Calculated properties

PBE predicts that WZ aluminum arsenide (remark: doubtful) has an electron effective mass of 0.19 m_0. In experiments on AlAs (F-43m), the electron mass is 0.35 m_e (density-of-states, approximate).
LAK predicts that Na2ZrMoO6 (space group R3) (remark: doubtful) has an electron effective mass of 0.91 m_0.
rev-vdW-DF2 gives Hg2ClI (space group I4mm) an electron effective mass of 0.31 m_0.
PBEsol gives InGa3O6 (space group Cm) (-1% biaxial strain in the (010) plane) an electron effective mass of 0.22 m_0.
rSCAN predicts that tetragonal SrAu2O4 (strontium gold oxide) (space group I4_1/a) has an electron effective mass of 2.15 m_0.
PBEsol gives orthorhombic Ba2CoSe2O6Cl2 (space group Pnnm) (uniaxial strain ∥ [010]: -1%) (remark: doubtful) an electron effective mass of 5.56 m_0.
PBE gives orthorhombic GeSi2O6 (space group C222) an electron effective mass of 0.55 m_0.
PBE predicts that trigonal SnSi5C6 (space group P3m1) has an electron effective mass of 0.41 m_0.
PBE predicts that trigonal Sc2InN3 (scandium indium nitride) (space group P-3m1) (under an applied pressure of 4.5 GPa) has an electron effective mass of 0.52 m_0.
TPSS predicts that tetragonal SrPbHf2O6 (strontium lead hafnium oxide) (space group P4/mmm) (remark: doubtful) has an electron effective mass of 0.79 m_0.
LDA predicts that tetragonal SrCaHf2O6 (strontium calcium hafnium oxide) (space group P4/mmm) has an electron effective mass of 0.47 m_0.
LDA gives ScBi2AlO6 (space group R3) an electron effective mass of 0.97 m_0.